Computed values

Crystal & Symmetry & Case & Theory & Remark & Result \\
\hline
Rb2CaSe2O8 & #166 & under biaxial strain of -2.25% in the (0001) plane, other dimensions fixed & PBEsol+D3(BJ) & - & calculated energy band gap 4.10 eV \\
SrMg2Te3 & #164 & - & PET-OMat-S (machine-learned potential) & without LO-TO splitting & highest Γ-point phonon frequency 248 cm⁻¹ \\
ErTaO4 & P2/c & on the lattice of ScTaO4 & DFT-HSE06 & - & calculated energy band gap 5.77 eV \\
CdCr2GeO6 & #146 & - & SevenNet-0 (machine-learned potential) & without LO-TO splitting & highest Γ-point phonon frequency 642 cm⁻¹ \\
N2Te3O2 & #15 & - & rev-vdW-DF2 & - & density 5.968 g/cm^3; mean NN distance 1.986 Å; cell length a 19.39 Å; b 3.841 Å; c 6.646 Å; interaxial angle β in the conventional cell 95.41 ° \\
Ag4Ge & #125 & - & rMS-RPBEl & doubtful & average DOS within approximately ±0.2 eV of the Fermi level 0.319 states/eV per atom \\
Zr4Ni4LiAg & #128 & - & PET-OMat-S (machine-learned potential) & - & V/N 16.7 Å³ per atom \\
Au2CuIn & #123 & - & HISS & - & calculated energy band gap 0.00 eV \\
YRh2Al2 & #139 & with the lattice vectors of YCo2Al2 & mBEEF & - & calculated energy band gap 0.00 eV \\
CsRbPtC2 & P3m1 & - & DFT-r2SCAN & doubtful & harmonic average of the effective mass of holes over crystal directions 0.368 m0 \\
In3Sc2N5 & C2/m & - & PET-OMAD-S (machine-learned potential) & without LO-TO splitting & highest Γ-point phonon frequency 545 cm⁻¹ \\
InAl3N2Sb2 & #35 & - & PET-OMAD-S (machine-learned potential) & - & K_0 75 GPa \\